Simulation summary

Compound; Space group; System; Functional; Remark; Result
amorphous InGaZnO₄ generated with a cooling rate of 3 K/ps; -; "O atom (bonded to 2 Ga and 2 Zn; 3.95 Å from the defect) at interstitial H (charge -1; as H on metal; nearest metals Zn at 1.7 Å, Ga at 1.8 Å, Ga at 3.0 Å, Zn at 3.3 Å and Ga at 3.3 Å)"; LAK on r2SCAN geometries; "such values missed their lab check; a learned potential made the glass; usually not the lowest form at this charge; includes a lasting rearrangement of the glass"; ¹⁷O NMR quadrupolar coupling parameter C_Q 4.30 MHz
α-quartz SiO₂; P3₂21, #154; fluorine on the oxygen site complexed with a hydrogen interstitial defect, charge +1, spin 1/2, about C1 symmetry, nucleus: O with 2 Si at 1.61 to 1.62 Å, 2.32 Å from the atom with the most spin; DFT-HSE06; this charge is never the stable one; "oxygen-17 hyperfine interaction tensor eigenvalue closest to zero -10.3 MHz; intermediate-magnitude principal value of the ¹⁷O hyperfine tensor -10.4 MHz; ¹⁷O HFC principal value A_ii (greatest in magnitude) -23.8 MHz; core-polarisation term of the isotropic ¹⁷O HFCC 3.17 MHz"